formula, system, method, remark, result
TiN(100) (clean surface), "tricarbonyl(trimethylenemethane)ruthenium adsorbed on a full inhibitor layer of pinacolborane (bound by HBpin → HBpin*; 2.2 per nm²), less one molecule per cell,, 1.78 nm² cell", optB88-vdW//r2SCAN+rVV10, "not checked against measurements; its electronic state is in doubt; the inhibitors move aside, over an unknown barrier", "adsorption energy for molecular (undissociated) adsorption, negative if favorable -1.28 eV"
non-crystalline HfO₂ with 6.7 surface OH groups per square nanometer, "reaction [C4H9S]* + ZnEt2 → Et* + [C4H9S]ZnEt (ZnEt2 = diethylzinc) at a full inhibitor layer of butanethiol (bound by BuSH + OH* → C4H9S* + H2O; 3.3 per nm²), 1.19 nm² cell", ωB97M-V//r2SCAN+rVV10, not checked against measurements; in the adsorbed product the ligand only bridges to the surface; one patch of a glass that a learned potential made, reaction energy from the separated reactants to the adsorbed products -0.32 eV
non-crystalline SiO₂ with 4.1 surface OH groups per square nanometer, "reaction O-H* + Ru(EtCp)(NC4H4) → O-Ru(NC4H4)* + EtCpH (Ru(EtCp)(NC4H4) = (ethylcyclopentadienyl)(pyrrolyl)ruthenium), 1.45 nm² cell, gas at 10 Pa", transition-state theory on rev-vdW-DF2//r2SCAN+rVV10, this method missed its lab check on sticking probabilities; a lower path may exist; an upper limit; one patch of a glass that a learned potential made; the adsorbed and transition states count from slightly different forms of the surface; the reference surface relaxed to a lower form; the slab has a lower form, "log10 of the net rate per site in s⁻¹ at 150 °C, ignoring competing reactions -17.6; log10 of the net rate per site in s⁻¹ at 250 °C, ignoring competing reactions -12.2; log10 of the net rate per site in s⁻¹ at 350 °C, ignoring competing reactions -9.5; log10 of the net rate per site in s⁻¹ at 450 °C, ignoring competing reactions -7.7"